Computed values

InN<sub>2</sub>Sc (R-3m)
functional: r²SCAN
volume per atom: 12 Å³ per atom

CaCr<sub>4</sub>MnSe<sub>8</sub> (F-43m)
functional: HSE06
calculated E<sub>g</sub>: 1.4 eV

AsB<sub>2</sub>N (R3m), using the B<sub>2</sub>NP cell parameters
functional: rVV10
D(E) averaged from about 0.2 eV below to about 0.2 eV above E<sub>F</sub>: 0.070 states/eV per atom

BaCd<sub>2</sub>CuO<sub>4</sub> (Amm2)
functional: HSE06
volume per atom: 17 Å³ per atom

NbV<sub>5</sub> (C2/m)
functional: HSE06
volume per atom: 14 Å³ per atom

Bi<sub>2</sub>Sn<sub>2</sub>TiZr (P4mm)
functional: HSE06
heat of formation: -0.3 eV/atom

Cu<sub>3</sub>S<sub>4</sub>Zr (P-43m)
functional: r2SCAN+SOC
remark: doubtful: the average over energy may be far from the value at the Fermi level itself, and can even change the other way
D(E) averaged from about 0.2 eV below to about 0.2 eV above E<sub>F</sub>: 1.017 states/eV per atom

GaMn (Cmcm)
functional: r²SCAN
crystal density: 7.063 g/cc
average nearest-neighbor distance ⟨d<sub>NN</sub>⟩: 2.542 Å
a: 2.884 Å
unit cell dimension b: 10.02 Å
unit-cell edge length c: 4.058 Å
Ga-site bond length averaged over the 2 nearest neighbours: 2.569 Å

GeO<sub>6</sub>TeZn (P312)
functional: SevenNet-l3i5+D3(BJ) (machine-learned potential)
heat of formation: -1.4 eV/atom

C<sub>4</sub>MoSi<sub>2</sub>V (P3m1), pressurized to 4 GPa
functional: r²SCAN
a: 3.088 Å
unit-cell edge length c: 10.73 Å
crystal density: 4.703 g/cc
average nearest-neighbor distance ⟨d<sub>NN</sub>⟩: 1.904 Å
V-site bond length averaged over the 4 nearest neighbours: 1.935 Å

Br<sub>4</sub>LiRu (I-4)
functional: PBEsol
elastic constant C<sub>11</sub>: 10.81 GPa
elastic constant C<sub>12</sub>: 6.29 GPa
elastic constant C<sub>13</sub>: 9.36 GPa
elastic constant C<sub>33</sub>: 21.88 GPa
elastic constant C<sub>44</sub>: -4.82 GPa

GeMg<sub>2</sub>SiSr<sub>2</sub> (Pmc2<sub>1</sub>)
functional: optPBE-vdW
volume per atom: 26 Å³ per atom